## O_i near the a-SiO2/a-InGaZnO4 interface, on the a-InGaZnO4 side, 3.7 Å from interface 1, bonds: 1 O at charge +2, 2 Ga and 1 In at charge -2, Fermi level at the valence band maximum of a-InGaZnO4, chemical potential from O2 molecules
HISS results
remark: one site in one model; its depth differs with its charge; not checked against measurements
E_form(q = -1): 3.89 eV